Computed values

We ran r²SCAN+rVV10 on the reaction OH* + EtSH → SEt* + H2O (surface group's replacement) on hydroxylated hexagonal La₂O₃(0001) with a surface OH concentration of 10.0 × 10¹⁴ cm⁻² (periodic surface cell, 1.20 nm²) (remark: the product isn't quite the equation's) and found that its length of the new La-S bond in the product is 3.18 Å and its length of the new H-O bond in the product is 0.97 Å.